Within r²SCAN+rVV10, hydroxylated rutile SnO2(110), with 4.7 terminal OH and 4.7 bridging OH per nm², after replacing 0.8 OH per nm² by F (periodic surface cell, 1.29 nm² in area) (remark: from a provisional projection; sensitive to the slab's thickness) is found to have an arithmetic mean of the F-Sn ICOHP over added F atoms bonded to 1 Sn of -5.07 eV and a mean BO(F–Sn) by ICOBI, added F bonded to 1 Sn of 0.47.